Calculated properties

Crystal, System, Theory, Remark, Result
amorphous In-Ga-O with In:Ga = 2:1, O atom (of those within 4 Å) whose 1s level changes most at an O vacancy holding one H (charge -1; with two electrons trapped on metals), r2SCAN ΔSCF, not checked against measurements; a learned potential made the glass; most sites may ionize in a larger cell; some sites aren't minima in HSE06; some sites include a lasting rearrangement of the glass; most sites are probably less stable than at charge +1, "O 1s binding energy shift scatter (1σ, 23 sites) 0.42 eV"
amorphous phase of In-Ga-Zn-O with 4:2:3 cation stoichiometry, O atom (of those within 4 Å) whose 1s level changes most at an O vacancy (charge +2), HSE06 ΔSCF on r2SCAN geometries, not checked against measurements; a learned potential made the glass; some sites aren't minima in HSE06; some sites include a lasting rearrangement of the glass, "O 1s binding energy shift scatter (1σ, 24 sites) 0.58 eV"
amorphous In-Ga-Zn oxide (In:Ga:Zn = 2:2:1), hydroxyl's O at interstitial H (charge +1), LAK ΔSCF on r2SCAN geometries, a learned potential made the glass; some sites include a lasting rearrangement of the glass, "O 1s binding energy shift scatter (1σ, 33 sites) 0.41 eV"
amorphous Ga-Zn-O with Ga:Zn = 1:5, hydroxyl's O at interstitial H (charge -1; with two electrons trapped on metals), HSE06 ΔSCF on r2SCAN geometries, a learned potential made the glass; some sites may ionize in a larger cell; most sites include a lasting rearrangement of the glass; most sites are probably less stable than at charge +1, "O 1s binding energy shift scatter (1σ, 30 sites) 0.45 eV"